First-principles data

## Ga6TeSe5 (Cm), sheet, 1 layer
r2SCAN+D3(BJ) results
remark: doubtful
electron affinity (EA): 3.52 eV

## LiBC5 (010) surface (Amm2), 7.6 Å film
GGA-PBE results
electron affinity (EA): 4.64 eV

## B3N2As (100) surface (Imm2), 4.3 Å film
LDA results
electron affinity (EA): 5.71 eV

## ordered In0.75Ga0.25Se0.75S0.25, atomically thin sheet
optB86b-vdW results
electron affinity (EA): 4.67 eV